Relaxed structures from a DFT study of Ge on As's site at the Ga core of the 90° Shockley partial in GaAs (F-43m)

They can include metastable forms and reference structures, such as a clean host or a free molecule. Learned potentials proposed many of the starting structures, and made any amorphous part.

The defect in the dipole's cell (As287Ga288Ge, charge -1), relaxed in r2SCAN:
576
Lattice="19.6274 -19.6999 0.0151 21.968 19.6999 -0.0305 0 0 16.0337" pbc="T T T"
As 20.431 -16.823 0.022
Ga 22.714 -15.98 0.027
As 15.672 -13.549 0.013
As 22.614 -13.526 0.018
Ga 17.989 -12.719 0.017
Ga 24.889 -12.652 0.011
As 10.98 -10.266 0.021
As 17.966 -10.258 0.011
As 24.872 -10.214 0.006
Ga 20.283 -9.433 0.011
As 20.325 -6.975 0.007
As 27.201 -6.966 0.005
Ga 15.704 -6.158 0
Ga 29.511 -6.183 0.022
Ga 8.655 -6.065 0.022
Ga 22.643 -6.142 0.008
As 22.767 -3.685 0.006
As 29.563 -3.736 0.015
As 8.657 -3.577 0.03
Ga 3.838 -2.866 0.025
Ga 18.182 -2.882 -0.001
Ga 25.093 -2.854 0.01
As 18.497 -0.434 0.002
Ga 1.128 0.421 0.034
Ga 20.834 0.415 0.009
As 35.434 2.806 -0.009
As 21.119 2.865 -0.003
As 7.59 3.021 0.011
Ga 23.461 3.704 0.004
Ga 37.74 3.69 -0.01
As 16.657 6.126 -0.005
As 30.592 6.106 0.01
As 23.576 6.163 0.001
Ga 32.933 6.941 -0.004
Ga 18.963 6.959 -0.006
Ga 25.913 6.979 0.007
As 12.129 9.43 -0.006
As 19.008 9.414 -0.004
As 25.959 9.448 0
Ga 14.44 10.189 0.002
Ga 21.31 10.253 -0.008
Ga 28.29 10.279 0.009
As 14.425 12.613 0.023
As 21.287 12.711 -0.013
As 28.294 12.759 -0.003
Ga 23.592 13.541 -0.011
As 23.498 15.999 -0.018
As 3.486 -0.41 0.104
Ga 7.823 0.613 0.145
Ga 30.582 3.62 0.052
Ga 31.884 -3.026 0.156
As 32.41 -0.632 0.548
As 34.702 -0.617 1.745
Ga 10.877 0.651 1.759
As 12.27 -3.655 1.917
As 14.959 -0.394 1.915
As 16.974 -16.83 2.015
Ga 19.272 -15.989 2.025
As 19.163 -13.536 2.019
As 26.028 -13.451 2.014
Ga 14.459 -12.768 2.019
Ga 21.464 -12.706 2.022
As 14.465 -10.284 2.014
As 21.439 -10.252 2.013
As 28.298 -10.22 1.998
Ga 30.607 -9.47 2.01
Ga 9.814 -9.41 2.03
Ga 16.796 -9.447 2.018
Ga 23.738 -9.41 2.016
As 16.844 -6.978 2.017
As 23.777 -6.962 2.011
As 30.601 -7.048 2.023
As 9.835 -6.915 2.025
Ga 19.18 -6.156 2.013
Ga 12.193 -6.118 1.976
Ga 26.084 -6.138 2.01
As 5.071 -3.653 2.03
As 19.307 -3.697 2.014
As 26.189 -3.689 2.014
Ga 35.1 -3.032 1.982
Ga 21.649 -2.858 2.011
Ga 28.509 -2.897 2.034
Ga 7.408 -2.794 2.048
Ga 14.657 -2.845 1.978
As 21.973 -0.411 1.999
As 28.782 -0.447 2.022
Ga 17.325 0.4 1.964
Ga 24.356 0.418 1.985
Ga 39.287 0.417 1.98
As 17.655 2.847 1.986
As 4.23 2.89 2.021
As 24.626 2.87 1.995
As 10.861 3.055 1.988
Ga 34.126 3.541 1.996
Ga 19.978 3.686 1.992
Ga 27.009 3.653 2.016
Ga 6.456 3.824 2.027
Ga 13.187 3.768 1.979
As 20.103 6.143 1.996
As 27.081 6.13 2.003
As 34.093 6.052 1.991
As 13.24 6.201 1.994
Ga 29.432 6.93 2.032
Ga 15.55 6.964 2.001
Ga 22.421 6.981 2
Ga 8.688 7.057 1.964
As 15.571 9.401 2.014
As 22.47 9.442 1.997
As 29.46 9.423 2.011
Ga 17.862 10.234 1.998
Ga 24.79 10.273 1.999
As 17.833 12.682 1.995
As 24.778 12.738 1.994
Ga 20.119 13.52 1.989
Ga 27.101 13.577 1.999
As 20.018 15.972 1.978
Ga 22.297 16.812 1.981
As 21.982 19.27 1.99
Ga 32.912 -6.34 2.056
As 32.883 -3.947 2.143
Ga 4.673 0.45 2.088
As 31.684 2.769 2.079
As 7.117 -0.32 2.263
Ga 31.062 0.366 2.299
As 11.671 -0.398 3.807
Ga 11.153 -2.821 3.938
As 38.117 -0.434 3.931
Ga 35.694 0.357 3.88
As 20.434 -16.824 4.027
Ga 22.716 -15.98 4.045
As 15.665 -13.569 4.018
As 22.615 -13.529 4.028
Ga 17.983 -12.732 4.021
Ga 24.895 -12.675 4.037
As 10.978 -10.283 4.028
As 17.968 -10.271 4.015
As 24.87 -10.232 4.022
Ga 13.305 -9.427 4.017
Ga 20.285 -9.439 4.017
Ga 27.166 -9.416 4.01
As 20.333 -6.983 4.011
As 27.186 -6.982 4.015
As 13.335 -6.943 4.006
Ga 29.489 -6.204 4.025
Ga 15.681 -6.126 4.015
Ga 22.647 -6.139 4.014
Ga 8.672 -6.033 4.035
As 36.24 -3.759 4.015
As 15.776 -3.654 4.019
As 22.777 -3.688 4.008
Ga 3.809 -2.878 4.022
Ga 18.149 -2.86 4.007
Ga 25.1 -2.851 4.026
As 3.474 -0.419 4.034
As 18.411 -0.409 4.007
As 25.418 -0.411 4.015
Ga 1.142 0.422 4.002
Ga 13.999 0.415 3.998
Ga 20.792 0.415 3.988
As 28.142 2.82 4.041
As 35.388 2.814 3.986
As 14.255 2.872 3.973
As 21.117 2.864 3.99
As 7.538 3.034 4.04
Ga 16.562 3.682 3.996
Ga 23.465 3.693 3.997
Ga 37.719 3.667 3.981
Ga 9.789 3.903 4.027
As 16.665 6.133 4.005
As 23.579 6.157 3.997
As 9.818 6.309 3.98
Ga 32.93 6.917 4.006
Ga 12.13 7.031 4.001
Ga 18.969 6.959 4.001
Ga 25.917 6.977 4.001
As 19.007 9.411 3.998
As 12.129 9.456 4.005
As 25.963 9.45 3.999
Ga 14.442 10.205 4.028
Ga 21.308 10.249 4
Ga 28.297 10.285 4.008
As 21.28 12.705 3.994
As 28.306 12.773 4.002
Ga 16.688 13.496 4.003
Ga 23.582 13.532 3.994
As 23.478 15.988 3.986
Ga 18.86 16.819 3.974
As 29.512 -3.78 4.054
As 8.687 -3.52 4.05
Ga 31.783 -2.98 4.116
As 32.284 -0.643 4.07
Ga 27.791 0.356 4.132
Ga 30.554 3.581 4.102
As 30.589 6.079 4.057
As 14.425 12.627 4.055
Ga 8.066 0.661 4.392
Ga 10.272 0.634 5.481
Ga 39.277 0.404 5.941
As 10.92 2.964 5.947
As 16.951 -16.841 6.018
Ga 19.256 -16.004 6.029
As 19.156 -13.547 6.027
As 26.029 -13.474 6.05
Ga 14.486 -12.743 6.023
Ga 21.458 -12.714 6.032
As 14.48 -10.271 6.014
As 21.434 -10.258 6.023
As 28.301 -10.21 6.017
Ga 9.812 -9.417 6.031
Ga 16.806 -9.442 6.015
Ga 23.732 -9.409 6.022
Ga 30.611 -9.448 6.023
As 16.853 -6.98 6.003
As 23.773 -6.962 6.02
As 30.611 -7.021 6.031
As 9.826 -6.922 6.037
Ga 19.184 -6.157 6.008
Ga 12.173 -6.083 6.017
Ga 26.08 -6.134 6.019
As 5.006 -3.706 6.026
As 19.31 -3.701 5.996
As 26.189 -3.694 6.029
As 12.224 -3.591 6.02
Ga 21.644 -2.861 6.002
Ga 35.099 -2.914 6.014
Ga 7.306 -2.822 6.039
Ga 14.632 -2.798 6.041
Ga 28.474 -2.794 6.034
As 34.838 -0.466 5.983
As 21.927 -0.413 5.982
As 29.071 -0.449 6.038
Ga 17.286 0.41 6.042
Ga 24.263 0.426 5.987
As 4.214 2.885 6.04
As 17.673 2.855 6.001
As 24.599 2.875 6.006
Ga 34.187 3.623 6.026
Ga 13.214 3.741 5.989
Ga 19.995 3.682 5.997
Ga 26.971 3.691 6.017
As 20.111 6.142 6.003
As 34.133 6.105 6.009
As 13.247 6.182 5.992
As 27.062 6.156 6.014
Ga 15.551 6.966 6.013
Ga 22.427 6.971 6.002
Ga 29.413 6.951 6.036
Ga 8.683 7.062 6
As 15.575 9.403 6.028
As 22.466 9.43 6.002
As 29.451 9.434 6.019
Ga 17.87 10.228 6.003
Ga 24.782 10.251 6.004
As 17.844 12.671 5.996
As 24.755 12.711 5.999
Ga 20.123 13.529 5.997
Ga 27.07 13.536 6.001
As 20.021 15.984 5.983
Ga 22.303 16.822 5.992
As 22.012 19.283 5.985
Ga 32.909 -6.254 6.07
As 32.88 -3.833 6.117
As 6.738 -0.409 6.144
As 14.886 -0.34 6.145
Ga 4.466 0.423 6.087
As 31.852 2.756 6.11
Ga 6.463 3.787 6.066
Ga 32.407 0.319 6.269
As 10.164 -0.403 7.718
Ga 10.82 -2.797 7.931
Ga 27.723 0.36 7.858
Ga 35.982 0.381 7.908
As 20.421 -16.829 8.039
Ga 22.702 -15.987 8.049
As 15.675 -13.553 8.029
As 22.612 -13.531 8.038
Ga 17.991 -12.723 8.031
Ga 24.887 -12.656 8.038
As 10.972 -10.278 8.038
As 17.968 -10.264 8.022
As 24.872 -10.215 8.027
Ga 13.305 -9.444 8.015
Ga 20.283 -9.435 8.024
Ga 27.17 -9.393 8.017
As 13.354 -6.967 7.995
As 20.323 -6.979 8.017
As 27.2 -6.957 8.023
Ga 15.7 -6.157 8.007
Ga 29.508 -6.173 8.032
Ga 8.597 -6.13 8.041
Ga 22.635 -6.14 8.018
As 36.247 -3.796 7.994
As 15.827 -3.698 7.993
As 22.749 -3.688 8.015
As 29.555 -3.731 8.031
Ga 3.82 -2.868 8.045
Ga 18.185 -2.878 8.003
Ga 25.064 -2.849 8.007
As 18.509 -0.432 7.983
As 25.356 -0.407 7.997
As 38.281 -0.442 7.998
Ga 20.831 0.418 7.986
As 28.117 2.819 8.01
As 35.438 2.808 8.017
As 7.618 2.889 8.025
As 21.122 2.867 8.007
As 14.348 3.003 8.006
Ga 23.46 3.7 8.01
Ga 37.743 3.691 8.006
Ga 9.853 3.804 7.965
Ga 16.632 3.751 8.007
As 30.58 6.068 8.033
As 9.827 6.235 7.979
As 16.705 6.184 8.015
As 23.572 6.158 8.013
Ga 32.917 6.924 8.008
Ga 12.128 7.005 7.995
Ga 19 6.991 8.009
Ga 25.905 6.971 8.02
As 12.13 9.432 7.999
As 19.024 9.437 8.011
As 25.943 9.434 8.015
Ga 14.432 10.218 8.031
Ga 28.271 10.249 8.024
Ga 21.322 10.262 8.007
As 21.288 12.716 8.002
As 28.249 12.716 8.014
Ga 16.698 13.47 7.999
Ga 23.59 13.539 8.006
As 23.487 15.995 8
Ga 18.868 16.794 7.999
As 8.508 -3.669 8.051
As 3.467 -0.416 8.131
Ga 1.128 0.415 8.061
Ga 7.884 0.404 8.132
Ga 30.532 3.563 8.063
As 14.412 12.652 8.061
Ga 31.868 -3.024 8.186
Ga 13.856 0.621 8.243
As 32.384 -0.634 8.651
Ga 11.637 0.624 9.335
As 34.692 -0.615 9.731
As 12.248 -3.583 9.876
As 10.958 2.946 9.934
As 16.982 -16.828 10.033
Ga 19.277 -15.989 10.044
As 19.164 -13.537 10.036
As 26.036 -13.492 10.02
Ga 14.458 -12.774 10.029
Ga 21.463 -12.708 10.038
As 14.465 -10.293 10.02
As 21.434 -10.254 10.029
As 28.298 -10.226 10.009
Ga 16.796 -9.455 10.026
Ga 30.613 -9.485 10.015
Ga 9.813 -9.407 10.045
Ga 23.731 -9.41 10.029
As 30.608 -7.066 10.02
As 16.845 -6.989 10.019
As 23.765 -6.962 10.024
As 9.833 -6.91 10.037
Ga 19.177 -6.162 10.021
Ga 12.182 -6.071 9.963
Ga 26.07 -6.143 10.022
As 19.303 -3.703 10.018
As 26.157 -3.694 10.016
Ga 35.108 -3.025 10.001
Ga 21.634 -2.859 10.017
Ga 28.469 -2.905 10.028
Ga 14.688 -2.825 9.976
As 15.204 -0.411 10.005
As 21.911 -0.408 10.013
As 28.695 -0.448 9.955
Ga 17.49 0.405 10.016
Ga 24.247 0.434 9.991
Ga 39.324 0.424 10.012
As 4.23 2.876 10.033
As 17.703 2.861 10.01
As 24.602 2.878 10.02
Ga 34.132 3.548 10.01
Ga 20.008 3.695 10.017
Ga 26.985 3.671 10.02
Ga 6.477 3.766 9.996
Ga 13.203 3.83 9.985
As 27.069 6.142 10.026
As 34.085 6.053 10.007
As 13.264 6.247 10.014
As 20.121 6.151 10.014
Ga 29.426 6.926 10.043
Ga 15.572 6.988 10.018
Ga 22.431 6.984 10.018
Ga 8.684 7.05 9.969
As 15.584 9.42 10.028
As 22.473 9.443 10.015
As 29.459 9.42 10.027
Ga 17.876 10.241 10.018
Ga 24.788 10.27 10.019
As 17.845 12.685 10.013
As 24.77 12.732 10.014
Ga 20.13 13.521 10.011
Ga 27.088 13.565 10.022
As 20.031 15.972 10.001
Ga 22.31 16.813 10.009
As 22.013 19.272 10.037
Ga 32.9 -6.297 10.11
As 5.041 -3.671 10.053
Ga 7.359 -2.795 10.102
Ga 4.664 0.432 10.12
As 31.679 2.747 10.117
As 32.861 -3.874 10.213
As 7.044 -0.339 10.283
Ga 30.974 0.365 10.382
As 11.76 -0.353 11.64
Ga 11.217 -2.753 11.941
As 38.103 -0.435 11.93
Ga 35.707 0.397 11.853
Ga 9.83 3.852 11.938
As 20.44 -16.826 12.049
As 15.669 -13.558 12.033
As 22.612 -13.537 12.043
Ga 17.987 -12.727 12.036
Ga 24.893 -12.692 12.027
As 10.977 -10.277 12.043
As 17.966 -10.268 12.031
As 24.857 -10.252 12.029
Ga 13.306 -9.425 12.014
Ga 20.282 -9.439 12.031
Ga 27.153 -9.449 12.019
As 20.324 -6.983 12.026
As 27.154 -7.022 12.024
As 13.34 -6.943 11.983
Ga 29.468 -6.318 12.025
Ga 15.69 -6.145 12.018
Ga 22.635 -6.143 12.027
Ga 8.687 -6.011 12.049
As 29.451 -3.909 12.015
As 36.248 -3.767 12.024
As 15.801 -3.682 12.007
As 22.751 -3.69 12.023
Ga 18.169 -2.87 12.021
Ga 25.068 -2.862 12.02
As 25.313 -0.41 12.015
Ga 14.064 0.383 11.988
Ga 20.839 0.42 12.045
Ga 27.63 0.391 11.953
As 28.126 2.825 12.047
As 35.41 2.842 11.996
As 14.268 2.865 11.969
As 21.125 2.871 12.027
As 7.569 3.001 12.022
Ga 16.564 3.676 12.004
Ga 23.462 3.708 12.024
Ga 37.744 3.683 11.994
As 16.676 6.129 12.016
As 23.581 6.169 12.024
As 9.831 6.273 11.96
Ga 32.928 6.926 12.02
Ga 12.129 7.038 12.011
Ga 18.977 6.958 12.017
Ga 25.916 6.991 12.024
As 19.015 9.41 12.017
As 12.127 9.459 12.022
As 25.967 9.462 12.021
Ga 14.444 10.195 12.04
Ga 21.314 10.249 12.02
Ga 28.302 10.298 12.023
As 21.289 12.705 12.015
As 28.318 12.786 12.018
Ga 16.697 13.485 12.02
Ga 23.59 13.534 12.018
As 23.49 15.99 12.015
Ga 18.865 16.814 11.99
Ga 22.722 -15.988 12.051
As 8.726 -3.497 12.059
Ga 3.821 -2.875 12.056
As 3.507 -0.415 12.096
As 18.507 -0.424 12.061
Ga 1.171 0.423 12.054
Ga 30.557 3.591 12.121
As 30.583 6.084 12.075
As 14.433 12.618 12.07
Ga 31.671 -3.048 12.212
Ga 8.145 0.627 12.343
As 31.137 -0.644 12.708
Ga 10.388 0.628 13.396
As 28.865 -0.611 13.809
As 34.809 -0.483 13.896
As 10.906 2.988 13.916
As 16.956 -16.833 14.036
Ga 19.264 -16 14.047
As 19.154 -13.544 14.045
As 26.033 -13.461 14.048
Ga 14.499 -12.722 14.038
Ga 21.457 -12.716 14.045
As 14.482 -10.254 14.024
As 21.426 -10.262 14.039
As 28.303 -10.229 14.024
Ga 30.612 -9.466 14.046
Ga 9.817 -9.405 14.048
Ga 16.81 -9.437 14.033
Ga 23.725 -9.425 14.033
As 16.853 -6.977 14.023
As 23.754 -6.979 14.033
As 9.844 -6.91 14.047
Ga 19.185 -6.157 14.031
Ga 26.061 -6.18 14.033
Ga 12.201 -6.109 14.003
As 19.312 -3.702 14.025
As 26.126 -3.737 14.033
As 12.279 -3.644 13.994
Ga 28.433 -3.014 14.009
Ga 14.664 -2.859 14.026
Ga 21.648 -2.861 14.033
Ga 35.086 -2.945 14.008
As 21.952 -0.413 14.045
Ga 24.279 0.438 14.041
Ga 39.255 0.412 13.956
As 17.659 2.851 14.023
As 24.599 2.884 14.033
Ga 13.194 3.747 13.961
Ga 19.984 3.685 14.029
Ga 26.966 3.693 14.027
Ga 34.224 3.669 14.041
Ga 6.47 3.81 14.013
As 20.107 6.143 14.026
As 34.147 6.137 14.022
As 13.246 6.186 14.001
As 27.066 6.159 14.032
Ga 8.698 7.041 13.983
Ga 15.552 6.953 14.018
Ga 22.425 6.977 14.028
As 15.582 9.387 14.035
As 22.471 9.436 14.025
As 29.455 9.45 14.033
Ga 17.872 10.221 14.019
Ga 24.79 10.263 14.026
As 17.85 12.666 14.014
As 24.774 12.726 14.021
Ga 20.127 13.527 14.013
Ga 27.094 13.557 14.022
As 20.025 15.985 14.001
Ga 22.306 16.824 14.012
As 21.994 19.283 14.002
As 30.605 -7.042 14.053
Ga 32.908 -6.293 14.079
As 32.875 -3.868 14.135
As 5.055 -3.681 14.05
Ga 7.383 -2.824 14.074
As 14.989 -0.409 14.081
Ga 4.549 0.437 14.132
Ga 17.354 0.404 14.056
As 31.897 2.81 14.128
As 4.232 2.889 14.05
Ga 29.413 6.969 14.052
As 6.881 -0.387 14.19
Ga 32.562 0.416 14.364
Ge 11.142 -0.328 15.612
Ga 35.911 0.359 15.899
Ga 9.863 3.836 15.945
Ga 13.315 -9.439 16.035
Ga 27.176 -9.406 16.028
As 13.359 -6.969 16.013
As 36.24 -3.791 16.001
As 15.825 -3.701 16.026
Ga 11.056 -2.749 15.971
As 25.489 -0.413 15.976
As 38.229 -0.442 15.99
Ga 27.892 0.413 15.978
Ga 13.666 0.461 15.977
As 14.211 2.882 15.996
As 28.174 2.858 16.004
Ga 16.536 3.672 16.021
As 9.827 6.257 15.991
Ga 12.133 7.004 16.009
Ga 16.696 13.469 16.009
Ga 18.86 16.796 16.005
